Simulation summary

[r2SCAN+rVV10] freestanding HfO2 membrane with (101) faces and 3 cation layers, derived from the polar oIII polymorph (Pca2_1), without surface passivation, polar axis along [001], surfaces designated by the film's polarization as cut (remark: not checked against measurements; the film left that phase as it relaxed, and what it became depends on the search): effective CN in cation plane 1, counted from the surface toward which the polarization points = 4.9, effective CN in cation plane 2, counted from the surface toward which the polarization points = 5.8, effective CN in cation plane 3, counted from the surface toward which the polarization points = 4.9
[HSE] normally bonded Si-Si pair near the interface between SiO2 and the (001) face of Si0.75Ge0.25 constrained to the Si in-plane lattice parameter, 1.6 Å into the Si0.75Ge0.25 from interface 1, total charge 0, reaction: Si-Si + H2 → Si-H + H-Si (remark: one path at one site in one model; not checked against measurements): E_TS − E_FS = 1.67 eV
[ωB97M-V//ωB97X-D3(BJ)] gaseous CHClBr2, name: dibromochloromethane: Br 4p AO contribution to the ionized MO (vertical ionization) = 94 %, Cl 3p AO contribution to the ionized MO (vertical ionization) = 6 %, root-mean-square radius of the orbital emptied on vertical ionisation = 2.1 Å
[HSE] N on O's site in amorphous In-Zn oxide (In:Zn = 1:1) (remark: a learned potential made the glass; not checked against measurements, and a related check on crystals missed; a single hole may be bound too weakly): standard deviation over sites of the effective correlation energy U = 0.53 eV
[r²SCAN] a-InGaZnO4, Zn atom (neighbours O at 1.88, 1.89, 1.97 and 2.13 Å; nearest metal Ga at 2.92 Å; 4.53 Å from the defect) at an O vacancy (charge +1; the missing O was bonded to 1 Ga and 2 Zn; nearest metals Zn at 1.8 Å, Ga at 1.8 Å, Zn at 2.3 Å, Zn at 2.6 Å and Zn at 3.2 Å) (remark: not checked against measurements; a learned potential made the glass; it may ionize in a larger cell; the isotropic part lacks core polarization; this form is never the stable one in HSE06): ⁶⁷Zn isotropic hf coupling = 16.5 MHz, ⁶⁷Zn hyperfine coupling A_xx (smallest-magnitude principal value) = 15.7 MHz, ⁶⁷Zn hyperfine principal value (intermediate in magnitude) = 16.0 MHz, ⁶⁷Zn hyperfine tensor eigenvalue of greatest magnitude = 17.8 MHz
[ωB97M-V without VV10//ωB97X-D3(BJ)] gaseous SrF, name: strontium monofluoride (remark: not checked against measurements): orientationally averaged static electronic polarizability = 23.3 Å^3
[HSE06 on r2SCAN geometries] amorphous In-Ga-Zn oxide (In:Ga:Zn = 3:2:1), O atom (bonded to 2 In, 1 Ga and 1 Zn at 1.86 to 2.23 Å), defect-free, quenched sample 1 (remark: such values missed their lab check; a learned potential made the glass): ¹⁷O NMR quadrupolar coupling parameter C_Q = -1.56 MHz
[a mean-field microkinetic model on r2SCAN+rVV10//rev-vdW-DF2 (worse than guessing on published processes)] AB-type thermal ALD process for Ir on Ir(211) (A = Ir(C2H4)2Cp, B = N2H4), doses: 10 Pa for 2 s then 100 Pa for 10 s, with 5 s purges (remark: this model missed its lab check; every site acts as a step edge in the model; the precursor already loosens a ligand as it lands; the model has no sink for the precursor's carbon, so any that stays limits growth; self-limited growth): net Ir loading per cycle at T = 400 °C = 2.0 atoms/nm²
[r²SCAN] hexagonal Ru (space group No. 194), freestanding 1.41-nm-thick (10-10)-oriented thin film, 12 atomic layers, both surfaces Ru-terminated and cleaved 0.78 Å above the next layer, T = 300 K, transport along [1-210] (remark: not checked against measurements; magnetic here, unlike the bulk, perhaps spuriously; functionals differ widely on its moments): ballistic-limit G/W = 24.4 G₀/nm, Sharvin conductance per unit cross section G_Sh/A = 1.34 ×10¹⁵ S/m², per-area ballistic conductance ratio (G/A)/(G/A)_bulk = 0.921, conductivity relative to bulk at the same constant relaxation time = 0.736, majority-spin fraction of the ballistic conductance = 53 %
[r2SCAN+rVV10] Si2N2O (amorphous), reaction Si-O + NH3 → Si-NH2 + H-O of one molecule with one Si-O bond, attack at the Si of one SiO1N3 unit, 1.64 Å bond taken as typical, leaving O shared by 2 Si with a bridging angle of 114° (remark: a learned potential made the glass; the attacked bond doesn't fully break): ZPE(TS) − ZPE(free gas) − ZPE(empty glass) = 0.05 eV
[ωB97M-V//r2SCAN+rVV10] amorphous Si3N4 surface with 4.3 NH2 nm⁻² and 4.3 NH nm⁻², dichlorobis(cyclopentadienyl)hafnium adsorbed on a full inhibitor layer of acetic acid (bound by AcOH + NH2* → C2H3O2* + NH3; 4.3 per nm²), 1.16 nm² of surface per supercell (remark: not checked against measurements; one patch of a glass that a learned potential made; the slab has a lower form): adsorption energy for molecular (undissociated) adsorption, negative if favourable = -1.08 eV
[r²SCAN] rutile SnO2 (space group No. 136), Bi_{Sn} defect, charge state -1 (remark: such values missed their lab check): initial-state chemical shift of the O 1s binding energy with respect to the defect-free host, averaged over 2 atoms located 2.2 Å from the center of the defect = -0.70 eV, initial-state chemical shift of the O 1s binding energy with respect to the defect-free host, averaged over 4 atoms located 2.3 Å from the center of the defect = -0.85 eV, initial-state chemical shift of the O 1s binding energy with respect to the defect-free host, averaged over 4 atoms located 3.6 Å from the center of the defect = -0.24 eV
[ωB97M-V/SMD//B3LYP-D4 with no outer waters] the aqueous conversion of [PbF(OH)(H2O)2] (seesaw, singlet) to [PbF(OH)] (bent, singlet), balanced by liquid water (remark: not checked against measurements): standard Gibbs energy change at 25 °C = -1.1 kJ mol⁻¹
[r²SCAN] amorphous indium gallium zinc oxide with an atomic ratio of In:Ga:Zn = 1:3:2, In atom (bonded to 5 O; to 6 O without the defect; 2.22 Å from the defect) at an O vacancy (charge +2; the missing O was bonded to 2 In and 1 Zn; nearest metals In at 2.2 Å, In at 2.5 Å, Zn at 2.7 Å, Ga at 3.4 Å and Ga at 3.5 Å) (remark: such values missed their lab check, which had only other elements; a learned potential made the glass; includes a lasting rearrangement of the glass): ¹¹⁵In NQCC (C_Q) = 204 MHz, quadrupolar asymmetry = 0.84
[optB88-vdW//rev-vdW-DF2] scission of CH3N(CH3)CH2C(CH3)O* into CH3N(CH3)CHC(CH3)O* and H* on the (100) face of the δ phase of Ni2Si terminated by Ni (axes b < a < c) (remark: the same calculation in rev-vdW-DF2 missed its lab check): forward activation barrier from the adsorbed reactant = 0.90 eV, energy of the activated complex relative to the reactant in the gas phase = -1.16 eV
[ωB97X-D3(BJ)] gaseous PFBr⁻, singlet, anion of: bromofluorophosphorus: harmonic vibrational wavenumber (mode 1 of 3, in increasing order) = 195 1/cm, harmonic vibrational wavenumber (mode 2 of 3, in increasing order) = 351 1/cm, harmonic vibrational wavenumber (mode 3 of 3, in increasing order) = 690 1/cm
[ωB97M-V//ωB97X-D3(BJ)] HfHF2⁺ formation from gas-phase HfH2F2 (e⁻ + HfH2F2 → HfHF2⁺ + H + 2e⁻) (remark: not checked against measurements): 0 K thermochemical threshold energy = 11.12 eV
[PW6B95-D3(BJ)//ωB97X-D3(BJ)] gas-phase protolysis Ru(EtCp)2 + HI → Ru(EtCp)I + EtCpH, EtCpH: 1-ethylcyclopentadiene (remark: the same calculation in ωB97M-V missed its lab check on transition metals' reaction enthalpies): ΔH_rxn at 298 K = 168.4 kJ mol⁻¹
[unimolecular rate theory on CCSD(T)//PBE0-D3(BJ)] gaseous CH3CHCH2, 10 Pa mixed with 100 Pa of N2 (remark: the same calculation in ωB97M-V missed its lab check on main-group rates; faster routes may be missing; the program warned about an electronic state): decadic logarithm of the maximum total rate coefficient for single-step unimolecular decomposition in s⁻¹ at 100 °C = -35.1, decadic logarithm of the maximum total rate coefficient for single-step unimolecular decomposition in s⁻¹ at 200 °C = -24.2, decadic logarithm of the maximum total rate coefficient for single-step unimolecular decomposition in s⁻¹ at 300 °C = -17.1, decadic logarithm of the maximum total rate coefficient for single-step unimolecular decomposition in s⁻¹ at 400 °C = -12.1, lower bound on decomposition temperature T_dec, defined by a total one-step unimolecular rate of 0.01 s⁻¹ = 770 °C
[RPBE//rev-vdW-DF2] SiI3N(C(CH3)(NCH(CH3)2))(CH(CH3)2) on Si-terminated NiSi2(111) (remark: the same calculation in rev-vdW-DF2 missed its lab check; a lower, chelated state may have been missed): adsorption energy ΔE_ads (exothermic negative) = 0.97 eV, formation energy against CH4(g), NH3(g), SiH4(g), HI(g) and H2(g) = 7.48 eV
[HSE06 on r2SCAN geometries] a-In2O3, O atom (bonded to 3 In at 2.12 to 2.16 Å), quenched sample no. 3, free of defects (remark: such values missed their lab check; a learned potential made the glass): ¹⁷O NMR quadrupolar coupling parameter C_Q = 2.90 MHz
[ωB97X-D3(BJ)] reactant complex (RC) for the ligand-exchange reaction SiCl(CH3)3 + AlH3 → SiH(CH3)3 + AlH2Cl in the gas phase, total electron spin 0: entropy relative to the separated reactants at 298 K and 1 bar = -125.1 J/(mol K), Hirshfeld charge of the first reactant fragment = 0.27 e
[LDA] polar orthorhombic (Pca21) HfO2 with Ba on 6.25% of the cation sites and compensating vacancies on 3.12% of the O sites, (001) film at 0% biaxial strain, one quasi-random Hf30Ba2O62 cell, single domain, axis 1 the long one and 3 along the polarization as counted from fluorite (remark: not checked against measurements): effective piezoelectric coefficient d33,f of a clamped film along the film normal = -4.70 pm/V
[r²SCAN] Li-rich antiphase boundary on (1 0 0) with displacement vector 1/2[1 -1 0] in L12 Al3Li (remark: not checked against measurements): APB formation energy per unit area, elemental Al as the reservoir = 0.145 J/m2